Computed values

Compound & Space group & Functional & ρλ along the worst axis [×10⁻¹⁶ Ω m²] \\
\hline
SmCoIn5 & P4/mmm & r²SCAN & 30.7 \\
Mg₅Rh₂Au intermetallic & Pbam & r²SCAN & 16.3 \\